Calculated properties

Calculations on CF₂ adsorption on Ge(100)-2×1 with a single H on each atom of every dimer (coverage 0.78 per nm², reacted: CHF2 (with H from the surface, on Ge)) with ωB97M-V//r2SCAN+rVV10 (remark: not checked against measurements; other products may be lower) yield an adsorption energy of the reacted state relative to the gas-phase molecule (negative if exothermic) of -2.49 eV.
With RPBE-D3//r2SCAN+rVV10, we obtain for CH₃ adsorption on Si(100)-2×1 with a single H on each atom of every dimer (coverage 0.85 per nm², reacted: CH4 (with H from the surface, unbound)) (remark: not checked against measurements; other products may be lower) an adsorption energy of the reacted state relative to the gas-phase molecule (negative if exothermic) of -1.44 eV.
Calculations on SiMe2(NMe2)2 adsorbed on bare Ta(110) (coverage 0.81 per nm², reacted: split into SiC4H12N (on Ta), C2H5N (on Ta) and H (on Ta), 1 Si-N and 1 C-H bonds opened) with rev-vdW-DF2 (remark: the same calculation in r2SCAN+rVV10 missed its lab check; other products may be lower) yield an adsorption energy of the reacted state relative to the gas-phase molecule (negative if exothermic) of -3.91 eV.
With r2SCAN+rVV10, we obtain for atomic N adsorbed on aminated monoclinic HfO2(001), with 3.8 bridging NH2 and 3.8 bridging OH per nm² (coverage 0.95 per nm², reacted: N2H2 (with NH2 from the surface, on Hf)) (remark: not checked against measurements; the surface is metastable, as it has a lower form; other products may be lower) an adsorption energy of the reacted state relative to the gas-phase molecule (negative if exothermic) of -2.76 eV.